DFT results

Hg2Zn2S3Se in Pm, neutral Zn vacancy (next to 3 S and 1 Se), 32-atom cell by revPBE0 → calculated max. energy gap near EF 1.637 eV, calculated gap between the highest occupied and lowest unoccupied levels 0.000 eV, total magnetization of the cell 0.000 μ_B, largest local spin magnetic moment μ_spin 0.004 μ_B
rhombohedral RuNi2Cu in R3m by r²SCAN+rVV10 → formation enthalpy 0.17 eV/atom
orthorhombic Ba2CdBi2 in Cmc2_1, neutral vacant Ba site (7-fold site), 30-atom supercell, elemental reference states by r²SCAN+D3(BJ) → energy of formation 4.14 eV
MgCuAs in P63mc, (11-20) surface, 6.1 Å film by HSE (remark: doubtful: it includes the strain energy of another functional's geometry) → E_surf 0.81 J m-2